Q: What does HSE06 give for neutral Ir_{Zn} (site 3 of 4) in IrCuZn6 (Pmm2, no. 25) (32-atom supercell)?
A: The mean density of states in a window of roughly ±0.4 eV centred on E_F is 0.273 states/eV per atom.

Q: What does r2SCAN give for neutral V_{F} in FeZrF6 (Fm-3m, no. 225) (32-atom supercell) (remark: doubtful: the run may have ended in a false, metastable or unconverged electronic or spin state)?
A: The mean density of states in a window of roughly ±0.4 eV centred on E_F is 0.181 states/eV per atom and the DOS spin polarization near E_F is -99.97 %.

Task: estimate the PBEsol result for As_{Sb} in famatinite-type Cu3SbSe4 (1/4 substitution).
Answer: mean density of states in a window of roughly ±0.4 eV centred on E_F 0.392 states/eV per atom

Q: What does r²SCAN+SOC give for Ti_{Mo} (8-fold site) in Ta4W2Mo3 (P-3m1, no. 164) (1/12 substitution)?
A: The mean density of states in a window of roughly ±0.4 eV centred on E_F is 0.664 states/eV per atom.

Task: estimate the rev-vdW-DF2 result for Cu_{Mo} in Cr3Si-type Mo3Sn (1/24 substitution).
Answer: mean density of states in a window of roughly ±0.4 eV centred on E_F 0.594 states/eV per atom

Task: estimate the HSE06 result for neutral Sn_{Ge} in Sn3GeSi2 (Cm, no. 8) (36-atom supercell).
Answer: mean density of states in a window of roughly ±0.4 eV centred on E_F 0.025 states/eV per atom

Task: estimate the HSE06 result for WSnS3Se (Imm2, no. 44).
Answer: mean density of states in a window of roughly ±0.4 eV centred on E_F 0.221 states/eV per atom

Q: What does PBEsol give for neutral Sb_{Au} (8-fold site) in Ca4Au3Sb (I4/mmm, no. 139) (32-atom supercell)?
A: The mean density of states in a window of roughly ±0.4 eV centred on E_F is 0.387 states/eV per atom.

Q: What does HSE06 give for a vanadium dopant on a molybdenum site (next to 2 N) in Ta3Mo3CN3 (P4mm, no. 99) (1/12 substitution)?
A: The mean density of states in a window of roughly ±0.4 eV centred on E_F is 0.333 states/eV per atom.

Task: estimate the rev-vdW-DF2 result for a neutral Pt vacancy (site 1 of 4) in Pt4SSe5Te2 (P1) (24-atom cell).
Answer: mean density of states in a window of roughly ±0.4 eV centred on E_F 0.329 states/eV per atom

Task: estimate the SG4 result for Ga_{Si} in CaLa2Si2 (P4/mbm, no. 127) (1/12 substitution).
Answer: mean density of states in a window of roughly ±0.4 eV centred on E_F 0.651 states/eV per atom

Task: estimate the r²SCAN+SOC result for Ga_{Si} (site 6 of 7) in Si7C3Ge4 (P1, no. 1) (1/14 substitution).
Answer: mean density of states in a window of roughly ±0.4 eV centred on E_F 0.074 states/eV per atom

Q: What does MS-PBEl give for TaNi6Zn (P4/mmm, no. 123)?
A: The mean density of states in a window of roughly ±0.4 eV centred on E_F is 0.721 states/eV per atom.

Q: What does rev-vdW-DF2 give for CdI2-type zirconium(IV) telluride?
A: The mean density of states in a window of roughly ±0.4 eV centred on E_F is 0.323 states/eV per atom.

Task: estimate the AM05 result for NiIn2Te4 (I-4, no. 82).
Answer: mean density of states in a window of roughly ±0.4 eV centred on E_F 0.737 states/eV per atom

Task: estimate the HISS result for YFeGe2 (R-3m) (remark: not the ground state).
Answer: mean density of states in a window of roughly ±0.4 eV centred on E_F 0.281 states/eV per atom, DOS spin polarization near E_F -20.50 % and maximum atom-resolved spin moment 2.965 μ_B

Task: estimate the r²SCAN+rVV10 result for Pd2CuSn (Pmmm).
Answer: mean density of states in a window of roughly ±0.4 eV centred on E_F 0.439 states/eV per atom

Q: What does optB88-vdW give for LaRhPdGa2 (I-4m2)?
A: The mean density of states in a window of roughly ±0.4 eV centred on E_F is 0.648 states/eV per atom.

Task: estimate the r²SCAN+SOC result for Sn_{In} in Co4InSe8 (F-43m, no. 216) (1/4 substitution).
Answer: mean density of states in a window of roughly ±0.4 eV centred on E_F 0.501 states/eV per atom

Q: What does HSE06 give for WRu2Pt (Cmcm, no. 63)?
A: The mean density of states in a window of roughly ±0.4 eV centred on E_F is 0.322 states/eV per atom.

Task: estimate the PBEsol result for neutral Co_{Pd} (next to 4 Co, 2 Ni and 6 Pd) in Co5Pd4Ni3 (Cm, no. 8) (36-atom supercell).
Answer: mean density of states in a window of roughly ±0.4 eV centred on E_F 1.136 states/eV per atom, DOS spin polarization near E_F -68.75 %, total spin magnetic moment of the cell 38.34 μ_B and maximum atom-resolved spin moment 1.875 μ_B

Q: What does r²SCAN+SOC give for titanium monoaluminide (P3m1, no. 156)?
A: The mean density of states in a window of roughly ±0.4 eV centred on E_F is 0.817 states/eV per atom.

Task: estimate the r2SCAN result for Cu2MoO5 (C2/m, no. 12) (remark: doubtful).
Answer: mean density of states in a window of roughly ±0.4 eV centred on E_F 0.286 states/eV per atom and DOS spin polarization near E_F 3.96 %

Task: estimate the LDA result for cubic Laves phase NbCo2.
Answer: mean density of states in a window of roughly ±0.4 eV centred on E_F 1.550 states/eV per atom

Q: What does HSE06 give for CsCl-type RhIn?
A: The mean density of states in a window of roughly ±0.4 eV centred on E_F is 0.369 states/eV per atom.

Q: What does vdW-DF2 give for In substituting for Sn in Ti3Sn (Pm-3m) (1 in 8)?
A: The mean density of states in a window of roughly ±0.4 eV centred on E_F is 1.636 states/eV per atom.

Q: What does SG4 give for Bi_{Ge} (site 2 of 6) in Ge6Si5C (Pm, no. 6) (1/12 substitution)?
A: The mean density of states in a window of roughly ±0.4 eV centred on E_F is 0.145 states/eV per atom.

Task: estimate the r2SCAN result for S_{N} (site 2 of 2) in Al8C3N4 (R-3m, no. 166) (1/12 substitution).
Answer: mean density of states in a window of roughly ±0.4 eV centred on E_F 0.085 states/eV per atom

Q: What does r²SCAN+rVV10 give for Mo3Rh5 (Amm2, no. 38)?
A: The mean density of states in a window of roughly ±0.4 eV centred on E_F is 0.747 states/eV per atom.

Q: What does optB88-vdW give for 2H-tantalum(IV) selenide (P63/mmc, no. 194)?
A: The mean density of states in a window of roughly ±0.4 eV centred on E_F is 0.659 states/eV per atom.

Q: What does BEEF-vdW give for ordered Mg0.5Zn1.5Ga (Immm, no. 71)?
A: The mean density of states in a window of roughly ±0.4 eV centred on E_F is 0.288 states/eV per atom.

Task: estimate the PBEsol result for Cd_{Pd} in merenskyite (palladium ditelluride) (16.7% Cd substitution).
Answer: mean density of states in a window of roughly ±0.4 eV centred on E_F 0.485 states/eV per atom